1. InAl11Sb12 (Pmn2_1, #31): r2SCAN+rVV10 modulus of rigidity (G) 31 GPa, elastic modulus (E) 79 GPa
2. NbReO6 (R3, #146): r2SCAN meta-GGA formation energy -2.18 eV atom⁻¹
3. thallium niobate (100) surface (P2_1/c, #14), against: water: HSE06, as a correction to r2SCAN+rVV10 HSE06 ionisation potential (IP) 5.33 eV, E_vac − EC (HSE06) 2.10 eV
4. V5GaC2 (Immm, #71): r2SCAN meta-GGA modulus of rigidity (G) 114 GPa, elastic modulus (E) 294 GPa